* TiMoN2 (space group P4/mmm): PET-OMAD-S (machine-learned potential) bulk modulus 300 GPa